Simulation summary

Cu2HfSeTe2 [C2/m, No. 12] | DFT (r2SCAN) | E_hull 14 meV per atom | cohesive energy 4.21 eV/atom | density 7.42 g cm⁻³ | SOC-corrected formation energy -0.665 eV/atom
Pd2ScZn3 (10-10) surface [P6/mmm, No. 191], half a layer of Pd termination above 2 Zn and, on the other side, half a layer of Pd termination above ScZn | DFT (r2SCAN) | γ_avg 1.43 J/m^2 | mean direction-averaged surface stress (tensile positive) 1.1 N/m
Al(OH)2Br·2H2O (010) surface [C2/c, No. 15], 2 H termination above 2 O, from the bulk band edges | hybrid DFT (HSE06) | EA 1.2 eV
Al4BaO7 [Pmn21, No. 31], substitutional Mg on the Al site (Mg_Al), Wyckoff site 4b, x = 0.25, y = 0.18, z = 0.47 | r2SCAN with HSE06 band edges | N_unpaired (q = +1) 0.00 | N_unpaired (q = 0) 1 | N_unpaired (q = -1) 0.00
As2IrRuSr (001) surface [I-4m2, No. 119], half a layer of Sr termination above As | DFT (r2SCAN) | surface relaxation Δz of the outer Sr atoms (relative to the slab center, outward positive) -0.53 Å
CuAlTeS [Cc], (110) surface, ending in Cu over Te and Cu, from the bulk band edges | DFT (r2SCAN) | E_vac − E_VBM 5.0 eV
Ag2GeS3 (100) surface [Cmc21, No. 36], AgS termination above GeS, from the bulk band edges | DFT (r2SCAN) | E_vac − E_VBM 5.8 eV
AsBaMgPSr (100) surface [Cmc21, No. 36], AsBaMgPSr termination above AsBaMgPSr | r2SCAN+rVV10 | E_surf 1.1 J/m^2
Cu3Mg2Ni (10-11) surface [R-3m, No. 166], half a layer of Cu termination above Mg | DFT (r2SCAN) | electron work function 3.5 eV
Ba3SrO4 [Cmmm], La on Sr's site | r2SCAN with HSE06 band edges (remark: further charges may be stable) | transition level ε(+1/0) measured from the VBM 3.40 eV | donor ionization energy (+1/0) 0.00 eV
Se2Ta3Te4 [C2/m, No. 12] | r2SCAN+rVV10 | exfoliation energy (E_exf) 25.1 meV/Å² | E_exfol/atom 96 meV per atom | exfoliation energy relative to a lower-energy bulk stacking 25.9 meV/Å² | single-layer electronic density of states at the Fermi energy 0.45 per eV per atom | monolayer work function 4.97 eV
BiCa2O4 (110) surface [Fd-3m, No. 227], half a layer of CaO2 termination above CaBiO2, from the bulk band edges | DFT (r2SCAN) | E_vac − E_VBM 4.7 eV
Y6PtSe2S3 [C2/m], (100) surface, ending in Y2SeS over Y2PtS | DFT (r2SCAN) | E_surf 0.6 J/m^2
NZnZr3 [Cmcm, No. 63], neutral Zn vacancy (V_Zn), Zn-rich growth conditions | DFT (r2SCAN) | energy of formation 2.1 eV
Bi2CaO4 (11-1) surface [C2/c, No. 15], O termination above Bi, BiO, 2 O, O and Bi | DFT (r2SCAN) | surface relaxation Δz of the outer O atoms (relative to the slab center, outward positive) -0.17 Å
calcium bismuth tantalate [Cmc21, No. 36], O vacancy (V_O), 4a site at x = 0, y = 0.33, z = 0.43, growth conditions giving the lowest defect formation energy | r2SCAN with HSE06 band edges (remark: further charges may be stable) | energy of formation for net charge +2 with the electron chemical potential at the VBM -3.43 eV | energy of formation for net charge +1 with the electron chemical potential at the VBM 0.26 eV | energy of formation for net charge 0 with the electron chemical potential at the VBM 4.29 eV
CdZnSe2 [Pnma], (015) surface, ending in CdSe over Se | r2SCAN+rVV10 | mean of the two principal surface stresses (tension positive) 0.5 N/m
Cu3La4MoO12 (001) surface [P21/m, No. 11], O termination above La2MoO5, from the bulk band edges | DFT (r2SCAN) | EA 4.5 eV
F2Mn3O4Si (100) surface [Pnma, No. 62], 2 F termination above MnO, from the bulk band edges | r2SCAN+U | E_vac − E_VBM 6.0 eV
Sr3CaO4 [Cmmm], V on Ca's site, in the growth that favours it most | r2SCAN with HSE06 band edges | energy of formation for net charge +3 with the electron chemical potential at the VBM -5.98 eV | energy of formation for net charge +2 with the electron chemical potential at the VBM -4.19 eV | energy of formation for net charge +1 with the electron chemical potential at the VBM -1.68 eV | energy of formation for net charge 0 with the electron chemical potential at the VBM 1.31 eV
O2S3Sb2Sr2 (20-1) surface [C2/m, No. 12], S termination above Sb, from the bulk band edges | DFT (r2SCAN) | E_vac − E_VBM 4.5 eV
NiAs-type ScTe [P63/mmc], (10-11) surface, ending in half a plane of Sc over Te | r2SCAN+rVV10 | mean of the two principal surface stresses (tension positive) 0.2 N/m
Te2Zr3 [I4/mmm, No. 139] | r2SCAN+rVV10 | lattice strain on going from bulk to free-standing monolayer 0.0 % | interlayer distance in the bulk crystal 9.09 Å | minimum interatomic separation between neighbouring layers 4.02 Å
Lu2O6W [P212121, No. 19], substitutional Zr on the Lu site (Zr_Lu), 4a position with (x, y, z) = (0.01, 0.1, 0.47) | r2SCAN with HSE06 band edges (remark: further charges may be stable) | N_unpaired (q = +1) 0.00 | N_unpaired (q = 0) 1
cubic CaTiO3 [Pm-3m], (210) surface, ending in CaO over TiO2, from the bulk band edges | hybrid DFT (HSE06) | EA 2.2 eV
corundum aluminium oxide, Zr_i migration, charge state +2 | DFT (r2SCAN) | barrier to migration in the [0 0 1] direction 2.94 eV | three-dimensional diffusion barrier (upper limit) 3.30 eV
Sc4PdAgZn2 [R-3m], (10-11) surface, ending in half a plane of Ag over Sc | DFT (r2SCAN) | electron work function 3.5 eV
Sc2SbTe [P63/mmc], (10-11) surface, ending in half a plane of Sb over Te | r2SCAN+rVV10 | surface relaxation Δz of the outer Sb atoms (relative to the slab center, outward positive) 0.13 Å
Co2Sn3Te3 (10-11) surface [R-3, No. 148], half a layer of Sn2Te2 termination above SnTe2, from the bulk band edges | DFT (r2SCAN) | EA 4.2 eV
MgFe2(PO4)2 [P1], neutral O vacancy, site 1a at 0.81 0.37 0.38, O-rich | r2SCAN+U | energy of formation 4.7 eV
Si2N2O [Cmc21], F on O's site next to a vacancy of N | hybrid DFT (HSE06) (remark: F_O–v_N can rearrange into a lower defect; v_N(0) can rearrange into a lower defect; v_N can rearrange into a lower defect) | association energy (isolated defects minus complex) for (F_O-V_N)^-1 formed from F_O^-1 + V_N^0 1.35 eV
BaS4Sm2 (100) surface [Pnma, No. 62], Ba termination above S | r2SCAN+rVV10 (remark: 4f levels left out) | calculated E_gap at the surface 2.01 eV